MgZn4O5 (P3m1) (-1% biaxial strain in the (0001) plane) was studied in MACE-MPA-0 (machine-learned potential), where its elastic strain energy equals 1.680 meV atom⁻¹ and its direction-averaged in-plane stress σip (positive for tension) equals -2.204 GPa.